Crystal, System, Theory, Remark, Shortest molybdenum-molybdenum bond from adsorbate to surface [Å], "d(N_ads–Mo_surf), shortest [Å]", "d(Cl_ads–Mo_surf), shortest [Å]", d_max(C-C) within the adsorbate [Å], Longest Mo-N bond length in the adsorbate [Å], Internal C-N bond length of the adsorbate [Å]
Mo((CH3)3CN)2Cl2 adsorbed on Mo(110) precovered with 9.1 O per nm², 1.75 nm² cell, rev-vdW-DF2, an adsorbed state may be short-lived; it may split as it lands, 2.56, 2.02, 2.56, 1.54, 1.95, 1.49